Calculations on a vacancy of In in bixbyite In2O3 (Ia-3) (charge -2, spin 1/2, on the In site with 6 O at a mean 2.19 Å, about C1 symmetry, nucleus: In with 6 O at 2.13 to 2.23 Å, 4.71 Å from the atom with the most spin) with PBEsol on HSE06 geometries (remark: this charge is never the stable one) yield a NQCC of ¹¹⁵In of -97.1 MHz and a net spin within the atom's Voronoi cell of 0.000 electrons.
Calculations on N on O's site next to a vacancy of O in InGaZnO4 (P2/m) (Ga and Zn ordered in rows, charge 0, spin 1/2, on the O site with 2 Ga and 2 Zn at a mean 1.99 Å and the O site with 2 Ga and 2 Zn at a mean 2.03 Å, about C1 symmetry, nucleus: In with 6 O at 2.16 to 2.24 Å, 4.85 Å from the atom with the most spin) with PBEsol on HSE06 geometries (remark: this charge is never the stable one) yield a NQCC of ¹¹⁵In of 181 MHz and a net spin within the atom's Voronoi cell of 0.003 electrons.